Q: What does DFT-PBEsol give for Ni2Al3 [I4/mmm, #139]?
A: The density of states within about 0.4 eV of the Fermi level is 0.276 states/eV per atom.

Task: estimate the hybrid DFT (HSE06) result for ZrHf2CuN [P4/mmm, #123].
Answer: lowest optical phonon at the zone centre (negative if imaginary) 93.93 cm⁻¹